First-principles data

Calculations on BaMgGa3 in No. 119 with TM (remark: doubtful: the cell isn't fully relaxed) yield an energy of formation of -0.42 eV per atom.
Calculations on La2CuZnAl6 in No. 99 with GGA-PBEsol yield a volume of 19.5 Å³ per atom.
Calculations on Hf2Ga in No. 140 with OFR2 yield a density of states within about 0.2 eV of the Fermi level of 0.912 states/eV per atom.
With WC, we obtain for Sr2MnSnO6 in I4/m (-2.4% biaxial strain in the (001) plane) a largest spin moment on one atom of 2.618 μB.